Simulation summary

We ran r²SCAN on the (103) surface of SrFe2As2 (I4/mmm) (ending in Fe over As) and found that its on-site magnetic moment μ of the outermost Fe atoms is 2.93 μB.
When a Bi vacancy defect in monoclinic Bi2WO4(TeO3)2 (C2/c) (under the most favorable growth conditions for the defect) is calculated with r²SCAN+rVV10 with HSE06 band edges (remark: further charges may be stable), the defect formation enthalpy with the Fermi energy at midgap is 2.05 eV.